## bare (0001) face of ruthenium, reaction HfCp(NMe2)3 → C11H22HfN3* + H* (by C-H scission; HfCp(NMe2)3 = (cyclopentadienyl)tris(dimethylamido)hafnium) at a full inhibitor layer of 1-hexyne (bound by BuCCH → C6H9* + ½ H2; 6.3 per nm²), slab cell with a surface area of 1.57 nm²
optB88-vdW//r2SCAN+rVV10 results
remark: not checked against measurements; from a constrained structure, not a true saddle
ΔETS (vs. separated reactants): 7.92 eV
ETS − EIS, with the adsorbed state as initial state (IS): 8.73 eV
ΔETS = ETS(with inhibitor) − ETS(without inhibitor), best site on each surface: 10.09 eV

## amorphous Si3N4 with 4.3 NH2 and 4.3 NH per nm², reaction N-H* + MoOF4 → N-MoOF3* + HF, 1.16 nm² cell
rev-vdW-DF2//r2SCAN+rVV10 results
remark: r2SCAN+rVV10 missed its lab check on barriers; its edge-sharing tetrahedra may be unusually reactive; one patch of a glass that a learned potential made; the slab has a lower form
ΔETS (vs. separated reactants): -0.59 eV

## a-Ta2O5 with an OH site density of 4.7 sites/nm², reaction O-H* + MoO2Br2 → O-MoOBr2(OH)*, slab cell with a surface area of 1.27 nm²
HSE06-D3(BJ)//r2SCAN+rVV10 results
remark: r2SCAN+rVV10 missed its lab check on barriers; a higher saddle may lie on the way; one patch of a glass that a learned potential made; other bonds change too; the slab has a lower form
ΔETS (vs. separated reactants): -1.48 eV

## amorphous Al2O3 with 7.2 OH per nm², reaction O-[C3H9Si]* + MoCl5 → O-MoCl4* + [C3H9Si]Cl at a full inhibitor layer of (dimethylamino)trimethylsilane (bound by SiMe3(NMe2) + H* → SiC3H9* + C2H7N; 2.7 per nm²), 1.11 nm² cell
HSE06-D3(BJ)//r2SCAN+rVV10 results
remark: not checked against measurements; one patch of a glass that a learned potential made; the slab has a lower form
ΔETS (vs. separated reactants): 0.61 eV
ETS − EIS, with the adsorbed state as initial state (IS): 1.44 eV
ΔEr for forming the adsorbed products from the non-interacting reactants: -1.47 eV
net reaction energy with reactants and products at infinite separation: -0.90 eV

## bare (110) face of tungsten, reaction HfCp(NMe2)3 → Hf(C5H5)(NMe2)2* + NMe2* (HfCp(NMe2)3 = (cyclopentadienyl)tris(dimethylamido)hafnium) at a full inhibitor layer of butyl(dimethylamino)dimethylsilane (bound by SiMe2(nBu)(NMe2) → SiC8H20N* + ½ H2; 2.0 per nm²), less one molecule per cell,, slab cell with a surface area of 1.48 nm²
r2SCAN+rVV10 results
remark: not checked against measurements; from a constrained structure, not a true saddle; the top may be a constrained point on the way into the layer
ΔETS (vs. separated reactants): -0.32 eV
ETS − EIS, with the adsorbed state as initial state (IS): 0.66 eV
ΔETS = ETS(with inhibitor) − ETS(without inhibitor), best site on each surface: 2.65 eV

## bare (111) face of copper, reaction Ru(EtCp)2 → C14H17Ru* + H* (by C-H scission; Ru(EtCp)2 = bis(ethylcyclopentadienyl)ruthenium) at a full inhibitor layer of acetic acid (bound by AcOH → C2H3O2* + ½ H2; 6.7 per nm²), less one molecule per cell,, slab cell with a surface area of 1.48 nm²
optB88-vdW//r2SCAN+rVV10 results
remark: not checked against measurements; an unconfirmed saddle; the inhibitors move aside, over an unknown barrier
ΔETS (vs. separated reactants): 1.08 eV
ETS − EIS, with the adsorbed state as initial state (IS): 1.96 eV
ΔETS = ETS(with inhibitor) − ETS(without inhibitor), best site on each surface: 0.90 eV

## bare (110) face of molybdenum, reaction Ru(EtCp)2 → C14H17Ru* + H* (by C-H scission; Ru(EtCp)2 = bis(ethylcyclopentadienyl)ruthenium) at a full inhibitor layer of butanethiol (bound by BuSH → C4H9S* + ½ H2; 5.9 per nm²), slab cell with a surface area of 1.54 nm²
r2SCAN+rVV10 results
remark: not checked against measurements; from a constrained structure, not a true saddle; the inhibitors move aside, over an unknown barrier
ΔETS (vs. separated reactants): 4.16 eV
ETS − EIS, with the adsorbed state as initial state (IS): 4.68 eV
ΔETS = ETS(with inhibitor) − ETS(without inhibitor), best site on each surface: 7.26 eV

## amorphous SiO2 with 4.1 OH per nm², reaction WF6 → WF5* + F* at a full inhibitor layer of acetic acid (bound by AcOH + OH* → C2H3O2* + H2O; 3.4 per nm²), less one molecule per cell,, 1.45 nm² cell
ωB97M-V//r2SCAN+rVV10 results
remark: not checked against measurements; one patch of a glass that a learned potential made; the slab has a lower form
ΔETS (vs. separated reactants): 0.90 eV
ETS − EIS, with the adsorbed state as initial state (IS): 1.28 eV
ΔETS = ETS(with inhibitor) − ETS(without inhibitor), best site on each surface: 0.57 eV
ΔEr for forming the adsorbed products from the non-interacting reactants: -0.15 eV